Simulation summary

Q: What does AM05 give for SbAu3 (Pmmn)?
A: The density of states within about 0.2 eV of the Fermi level is 0.374 states/eV per atom.